At the SCAN+rVV10 level, the monoclinic IrAsTe (110) surface in P2$_{1}$/c, No. 14 (13.1 Å film) shows a work function of 4.69 eV.

According to HISS+SOC, monoclinic GeSi$_{8}$C in Cm, No. 8 has a calculated widest gap near the Fermi level of 0.679 eV and a calculated gap between filled and empty levels of 0.679 eV.

According to HSE06, the neutral arsenic self-interstitial (As$_\text{i}$) in rhombohedral In$_{2}$Ga$_{5}$PAs$_{6}$ in R3m, No. 160 (42-atom cell) has a calculated gap between filled and empty levels of 0.000 eV.

According to r²SCAN, tin on the indium site (Sn$_\text{In}$) in tetragonal Hf$_{2}$Nb$_{2}$In in I4/mmm, No. 139 (1 in 5) has a substitution energy of -0.24 eV.

According to MACE-MPA-0 (machine-learned potential), orthorhombic HfTiNiSi$_{3}$ in Amm2, No. 38 has a lowest optical phonon at the zone centre (negative if imaginary) of 101.8 cm⁻¹.

According to optB88-vdW, the tetragonal Hf$_{8}$Al (001) surface in I4/mmm, No. 139 (8.5 Å film) (remark: doubtful: it includes the strain energy of another functional's geometry) has a surface energy of 1.92 J/m².

According to r²SCAN, monoclinic Mg$_{5}$NiRh$_{5}$P in C2/m, No. 12 (middle pair) has a shortest distance between the two Ni atoms of 3.482 Å.

According to r2SCAN+D3(BJ)-ATM+SOC, a neutral phosphorus monovacancy (V$_\text{P}$) in tetragonal InGa$_{3}$P$_{2}$Sb$_{2}$ in P$\bar{4}$m2, No. 115 (32-atom cell, from the pure elements) (remark: doubtful: it includes the strain energy of another functional's geometry) has a defect formation energy of 3.01 eV.

At the TASK level, a neutral oxygen monovacancy (V$_\text{O}$) (site 4 of 10) in monoclinic K$_{2}$Cr$_{3}$O$_{10}$ in P2$_{1}$/c, No. 14 (60-atom cell) shows a net spin moment of the cell of 2 μB and a largest spin moment on one atom of 1.169 μB.

According to r2SCAN+rVV10, a neutral Se interstitial in Ac2MnO2Se2 in P-1 (28-atom cell, from the pure elements) (remark: doubtful: it includes the strain energy of another functional's geometry) has a defect formation energy of 1.42 eV.

According to OFR2, a neutral cerium monovacancy (V$_\text{Ce}$) in hexagonal CeRh$_{3}$B$_{2}$ in P6/mmm, No. 191 (36-atom cell) has a density of states within about 0.4 eV of the Fermi level of 0.707 states/eV per atom, a spin polarisation near the Fermi level of 36.34 %, a net spin moment of the cell of 3.256 μB and a largest spin moment on one atom of 0.664 μB.

According to PET-OMat-S (machine-learned potential), monoclinic Hf$_{3}$Ni$_{2}$SiGe$_{3}$ in Cm, No. 8 has a volume of 16.0 Å³ per atom.